DFT results

compound & case & theory & remark & ΔE of reaction with adsorbates at infinite separation [eV] \\
\hline
the reaction SiHN(C(CH3)(NCH3))(CH3)* → Me-amd* + SiH* on Ru(0001) & Me-amd: N,N'-dimethylacetamidinate & optB88-vdW//rev-vdW-DF2 & not checked against measurements & -0.15 \\
*Mo(CO)6 + *O → *Mo(CO)5 + *CO2 on Mo(111) & - & rev-vdW-DF2 & this method puts whole depositions too far uphill & -0.49 \\